Simulation summary

- ordered SnPb3Se2.5Te0.5S (space group Pm): PET-OMat-S (machine-learned potential) mean atomic volume 30 Å³/atom
- rock-salt PbSe (space group Fm-3m), Ge substituting for Pb, substituted fraction x = 1/16: r²SCAN (remark: doubtful) substitution energy E_sub 1.2 eV
- Ge2SiN4 (space group Pm), Al substituting for Ge (site 3 of 4), substituted fraction x = 1/12: SevenNet-0 (machine-learned potential) substitution energy E_sub -1.8 eV
- (110)-oriented Fe surface (space group Fm-3m), 12.0-Å-thick slab: CHGNet 0.3.0 (machine-learned potential) surface formation energy 1.8 J/m2 [observed: Fe (δ, Im-3m): mean surface energy 2.08 J/m² (solid at melting point)]
- CoPAs2Cl2 (space group C2): rev-vdW-DF2 computed band-gap energy 0.2 eV
- NaZnSb (space group P4/nmm), (100) surface, 11.0 Å film: GGA-PBEsol average nearest-neighbour interatomic distance 2.825 Å, film thickness measured between the outermost atomic centers 9.210 Å, minimum distance between any two atoms 2.600 Å
- BiSbTe3, As substituting for Te (next to 2 Bi and 4 Sb) in a sheet, 8.33% As substitution: GGA-PBE (remark: doubtful: the moment doesn't fit the electron count, so bands are partly filled on this k-mesh) total spin magnetic moment of the cell 0.774 μ_B, highest spin magnetic moment among all atomic sites 0.109 μ_B
- Li4Br3Cl (space group Pm-3m), Te substituting for Br, 1 in 12: MACE-MPA-0 (machine-learned potential) substitution energy E_sub 3.0 eV